Simulation summary

At the LAK with a full core hole on r²SCAN geometries level, an O atom (neighbours In at 2.02 Å (which has 5 O), In at 2.11 Å (6 O), In at 2.15 Å (6 O)) in amorphous InGaZnO_x (In/Ga/Zn molar ratio 2/2/1) (defect-free, melt-quenched sample 8, broadened by 1 eV, energy scale aligned to the experimental peak of ZnO) (remark: not checked against measurements; a learned potential made the glass) shows an O K-edge XANES peak height (absolute cross section, peak 1 of 3) of 1.01 Mb, a maximum cross-section σ_max of O K-edge absorption peak 2 of 3 of 0.71 Mb and a σ_abs at the 3rd of 3 O K-edge peaks of 0.40 Mb.

According to PBEsol + harmonic transition-state theory on rescaled r²SCAN geometries and vibrations, interstitial nitrogen (Nᵢ) diffusion in titanium (P6₃/mmc, hexagonal) (in the (001) plane, along the fastest direction, NH₃ and H₂ at 1 bar each, hypothetical dilute solid solution with no compound phases) (remark: the same calculation in r2SCAN missed its lab check on diffusivities; beyond the dilute limit, so only a formal value) has a log10 P (permeability in atoms/m/s, T = 100 °C) of 36.2, a log10 P (permeability in atoms/m/s, T = 400 °C) of 30.9 and a log10 P (permeability in atoms/m/s, T = 800 °C) of 28.7.

At the r²SCAN molecular dynamics level, one impact of a neutral 5 eV Cl atom on Br-passivated 2×1 Si(100) surface with each dimer atom capped by a single Br (perpendicular incidence, target point 0.1 Å from the highest Si, line 0.77 Å from Br lying 2.1 Å above the top and 0.10 Å from Si lying at the top, substrate at 0 K, depth zero at the host's highest atom and negative above it) (remark: one trajectory, not a mean) shows a projectile dNN (t = 78.4 fs) of 2.78 angstrom, a projectile dNN (t = 98.9 fs) of 2.60 angstrom, a projectile dNN (t = 119.8 fs) of 2.62 angstrom, a projectile dNN (t = 140.8 fs) of 2.83 angstrom, a projectile dNN (t = 182.8 fs) of 3.55 angstrom and a projectile dNN (t = 203.8 fs) of 3.96 angstrom.

At the HSE06 hybrid DFT level, oxygen vacancy with incorporated fluorine near the interface between amorphous Al₂O₃ and the amorphous SiO₂ beneath it (1.2 Å into the a-Al₂O₃ from interface 2) (remark: one site in one model) shows a total spin moment in charge state +1 of 0.00 μ_B, a d_min of the F atom (bond to Si, q = +1) of 1.594 angstrom and an IAO charge of the F atom, charge state +1 of -0.50 e.